Computed values

cubic Al4N3P (space group No. 215) by r²SCANh (remark: doubtful) => theoretical minimum direct band gap 0.814 eV
orthorhombic NaLi2Zr3Rh3Sn3 (space group No. 44) by SG4 => excess enthalpy over a mechanical mixture of F-43m LiZrRhSn and F-43m NaZrRhSn 5.200 meV/atom
rhombohedral Ca2Pt3Zn (space group No. 166) by mBEEF => cell volume per atom 18 Å3/atom
cubic MgLa2Zn (space group No. 225) by WC => formation enthalpy -0.1 eV atom⁻¹
monoclinic PNO2F6 (space group No. 12), at a pressure of 2 GPa by PBEsol+D3(BJ) => theoretical band gap E_g 3.2 eV
SrTiO3 (space group Imma) by GGA-PBEsol => highest zone-center phonon frequency of the computed cell 820.9 cm⁻¹
CoB2 (space group P63/mmc) by rVV10 => density of electronic states g(E) within roughly 0.2 eV on either side of the Fermi level 0.472 states/eV per atom
rhombohedral Ta2CoAl3 (space group No. 166), at a pressure of 7.5 GPa by GGA-PBEsol => density of electronic states g(E) within roughly 0.2 eV on either side of the Fermi level 0.755 states/eV per atom, direction-averaged ω_p 3.743 eV, bare in-plane plasma frequency ω_p,ab 3.690 eV, ρ_0λ averaged over transport directions 12.22 10⁻¹⁶ Ω m², product of resistivity and electron mean free path in the ab plane 12.90 10⁻¹⁶ Ω m², bulk resistivity × MFP, c direction 11.05 10⁻¹⁶ Ω m²
wurtzite BeS by SCAN0 => theoretical band gap E_g 5.6 eV [observed: BeS (F-43m): band gap 5.5 eV]
cubic ScZrRuZn (space group No. 216) by r²SCAN => cell volume per atom 18 Å3/atom
hexagonal BaBi (space group No. 189) by r²SCAN => formation enthalpy -1.1 eV atom⁻¹
trigonal CdZn2Te3 (space group No. 157) by r²SCAN => volumetric mass density 5.642 g/cm³, average nearest-neighbor distance 2.675 angstrom, cell parameter a 7.646 angstrom, lattice parameter c 7.278 angstrom, average distance from the Te site to its 4 nearest neighbors 2.714 angstrom
tetragonal Rb2PdF5 (space group No. 123), biaxially strained by +2.4% in the (100) plane by HSE => theoretical band gap E_g 0.0 eV
orthorhombic Na3Li3TePo2 (space group No. 44), ε_[001] = +0.75%, uniaxial by r²SCAN => theoretical band gap E_g 2.4 eV
monoclinic TiNbMo2 (space group No. 6) by GGA-PBEsol => resistivity ρ at 300 K 16 μΩ cm
tetragonal CaRh2GaSi (space group No. 107) by GGA-PBEsol => cell volume per atom 17 Å3/atom
CsAcF4 (space group P4/mmm), +3% uniaxial strain along [001], other dimensions held by r²SCAN => average nearest-neighbor distance 2.628 angstrom, minimum first-shell distance around F 2.539 angstrom, largest F–ligand distance in the first coordination shell 3.073 angstrom
monoclinic LaPbO2Cl (space group No. 11) by GGA-PBEsol => electron effective mass 0.63 m₀
orthorhombic Al5As3Sb2 (space group No. 44) by GGA-PBEsol => lowest ω_opt(Γ) (< 0 if imaginary) 55.04 cm⁻¹
hexagonal Sc2AsBi (space group No. 194), at a pressure of 1.5 GPa by SevenNet-0 (machine-learned potential) => cell volume per atom 23 Å3/atom
TiGaSi (space group Cmcm), at 9 GPa by r²SCAN => density of electronic states g(E) within roughly 0.2 eV on either side of the Fermi level 0.451 states/eV per atom
orthorhombic LaZr2CoIr (space group No. 63) by r²SCAN (remark: without LO-TO splitting) => highest phonon wavenumber at q = 0 (without LO–TO splitting) 246 cm⁻¹
tetragonal AgSn3 (space group No. 123) by r²SCAN => bulk resistivity × MFP, c direction 8.180 10⁻¹⁶ Ω m²
hexagonal CaNbB4 (space group No. 191) by SevenNet-0 (machine-learned potential) => arithmetic mean of the Voigt and Reuss shear moduli 103.7 GPa, Young's modulus E in the Hill approximation 269.1 GPa, elastic constant C11 352.0 GPa, elastic constant C12 161.3 GPa, elastic constant C13 137.5 GPa, elastic constant C33 422.3 GPa